Computed values

| compound | case | functional | remark | transition level above valence band of In0.5Ga0.5As (+1/0) [eV] |
|---|---|---|---|---|
| Ga_As defect near the Al2O3/In0.5Ga0.5As(001) interface with cation termination | interface 1, upper (001) surface of In0.5Ga0.5As, cation-terminated, adjoining Al2O3: site 2.6 Å within In0.5Ga0.5As, bonded to 2 Ga + 2 In | HISS | one site in one model; one charge is only metastable; includes a wider rearrangement of the stack; not converged with the cell's size; its depth differs with its charge; the same calculation in HSE06 missed its lab check | -0.22 |